Calculated properties

Ga2Al3Se8 (C2/m, monoclinic) by optPBE-vdW -> density of electronic states g(E) within roughly 0.4 eV on either side of the Fermi level 0.305 states/eV per atom